Computed values

With r2SCAN+rVV10, we obtain for KAg2AmTe4 (space group I4mm) a ΔHf of -0.78 eV/atom.